Compound  Space group  System  Theory  Remark  Result
Ga2InBN4  P3m1, #156  -  PBE  doubtful: it includes the strain energy of another functional's geometry  formation energy -0.24 eV atom⁻¹
In4Te2SeS  P3m1  -  PBE+D3  doubtful: the gap is so narrow that the bands may be crossed or inverted  calculated energy gap 0.12 eV
CuNiCo10  P3m1, #156  biaxial ε_∥ = +0.8%, (0001) plane  EAM (force field)  -  E(ε) − E(0) 1.452 meV/atom; average in-plane stress (tensile positive) 2.540 GPa
ordered CdS0.5Se0.5  P4/mmm, #123  uniaxial strain ε = -1.6% along [001]  PBEsol  -  mean atomic volume 21.0 Å^3/atom